hydroxylated (101) surface of α-cristobalite SiO₂, 4.9 OH nm⁻², all single silanols, reaction O-GaMe2* + H2O + H2O → O-GaMe(OH)* + CH4 + H2O (co-reactant's ligand exchange; following O-H* + GaMe3 → O-GaMe2* + CH4; the grafted Ga is bonded to one O and one OH of the surface), 1.63 nm² cell by RPBE//r²SCAN+rVV10 (remark: r2SCAN+rVV10 missed its lab check on barriers) -> activation barrier relative to the adsorbed state 1.19 eV, transition-state energy relative to the separated reactants 0.30 eV, E_a,rev (from adsorbed products) 1.75 eV
Cu (111), bare, reaction SiMe3(NMe2) → C5H14NSi* + H* (by C-H scission; SiMe3(NMe2) = (dimethylamino)trimethylsilane), 0.88 nm² cell by optB88-vdW//r²SCAN+rVV10 (remark: r2SCAN+rVV10 missed its lab check on barriers) -> activation energy from the adsorbed state 0.94 eV, transition-state energy relative to the separated reactants 0.13 eV
Cl-terminated Si(100)-(2×1), one Cl per dimer atom, etch step (*Ge)SiCl3 + Cl(g) → *Ge• + SiCl4(g) (Cl• breaking the last Si-Ge back bond, from the Si side; once the site has reacted with 2 Cl2; Ge in place of three of the site's Si neighbours), 1.18 nm² cell by HSE06-D3(BJ)//r²SCAN+rVV10 with a ωB97M-V cluster correction (remark: r2SCAN+rVV10 missed its lab check on barriers; a lower path may exist; includes the strain of a crowded layer; semilocal DFT tends to lower or remove radicals' barriers) -> activation barrier relative to the adsorbed state 0.79 eV
H-covered Si(001)-2×1 with rebonded SB steps, reaction H* + H* → H2(g) (recombinative desorption) at two neighbouring rebonded atoms at a step's foot (Si-H and Ge-H), 4.73 nm² cell by RPBE//r²SCAN+rVV10 (remark: r2SCAN+rVV10 missed its lab check on barriers) -> forward reaction barrier, E_a,fwd 1.74 eV, E_a,rev (from adsorbed products) 0.00 eV, overall activation energy, largest rise from any state to a later one, with desorption included 1.74 eV
amorphous Si₃N₄ with 4.3 × 10¹⁴ F/cm² and 4.3 × 10¹⁴ NH/cm², reaction MoCl5 → MoCl4* + Cl* (opening one of the surface's Si-N bonds), 1.16 nm² cell by optB88-vdW//r²SCAN+rVV10 (remark: r2SCAN+rVV10 missed its lab check on barriers; its edge-sharing tetrahedra may be unusually reactive; one patch of a glass that a learned potential made; the slab has a lower form) -> activation energy from the adsorbed state 0.50 eV, transition-state energy relative to the separated reactants -0.53 eV